DFT results

r2SCAN meta-GGA gives monoclinic AgAuSe (C2/m) a ΔHf of -0.12 eV atom⁻¹.
r2SCAN meta-GGA gives monoclinic BiIn2O5 (C2/c) a ΔHf of -1.47 eV atom⁻¹.
r²SCAN+rVV10 predicts that ZrSn2Te4 (Pbam) has a ΔHf of -0.56 eV atom⁻¹.
HSE06 hybrid DFT predicts that orthorhombic MgBeSnO4 (Pnma) has a ΔHf of -2.37 eV atom⁻¹.
r²SCAN+rVV10 predicts that cubic In4TaF9 (P-43m) has a ΔHf of -2.40 eV atom⁻¹.
revTPSS predicts that cubic Ni2GaSi3 (Pn-3m) has a ΔHf of -0.42 eV atom⁻¹.
r²SCAN+U gives monoclinic GeMoO4 (P21/c) a ΔHf of -1.96 eV atom⁻¹.
GGA-PBEsol predicts that inverse perovskite La3InN has a ΔHf of -0.92 eV atom⁻¹.
r²SCAN+rVV10 predicts that tetragonal PtSbI (P42/mmc) has a ΔHf of -0.38 eV atom⁻¹.
r2SCAN meta-GGA predicts that rhombohedral HfTaB2C (R-3m) has a ΔHf of -0.90 eV atom⁻¹.
r2SCAN meta-GGA gives rhombohedral Sc6(CN2)3N4 (R-3m) a ΔHf of -1.32 eV atom⁻¹.
r2SCAN meta-GGA gives orthorhombic Ti5Pt2B8 (Immm) a ΔHf of -1.04 eV atom⁻¹.
r2SCAN meta-GGA predicts that trigonal MgHf12N6S12 (P-31m) (spin-unpolarized) has a ΔHf of -1.75 eV atom⁻¹.
r2SCAN meta-GGA predicts that tetragonal BaRh2Ge2 (I4/mmm) has a ΔHf of -0.82 eV atom⁻¹.
r²SCAN+rVV10 gives triclinic Ba20OTe19 (P-1) a ΔHf of -2.11 eV atom⁻¹.
HSE06 hybrid DFT gives monoclinic La4Gd2O9 (C2/m) a ΔHf of -3.51 eV atom⁻¹.